HSE06@PBE predicts that defect chalcopyrite zinc gallium sulfide has a calculated band gap of 3.47 eV.

HSE06 predicts that a nanosheet of GeSSb2Te3 (uniaxial strain of -1.6% parallel to the shortest primitive vector) has a calculated band gap of 0.46 eV.

PBEsol predicts that monoclinic Ge2Si6TaTi2V [C2, #5] (-3% strain along [010], no Poisson relaxation) has a calculated band gap of 0.00 eV.

PBEsol gives orthorhombic HfO4Sn [Pmmm, #47] a calculated band gap of 1.97 eV.

HSEsol gives fluorite thorium(IV) oxide (applied [001]–[110] shear of +5.4%) a calculated band gap of 6.04 eV. Experiment gives unstrained ThO2 (Fm-3m) a band gap of 5.5 eV (approximate).

GW (G0W0 from PBEsol) gives cubic perovskite sodium metatantalate a calculated band gap of 3.70 eV. Experimentally, NaTaO3 (perovskite, Pnma) has a band gap of 4.0 eV (approximate).

HSE06 gives ZnTe [P6222] a calculated band gap of 1.17 eV. Measurements on ZnTe (cubic, F-43m) find a band gap of 2.26 eV (300 K).

HSE06 predicts that trigonal Cd2HgS2Se [P3m1, #156] (biaxial ε∥ = +1.6%, (0001) plane) has a calculated band gap of 0.87 eV.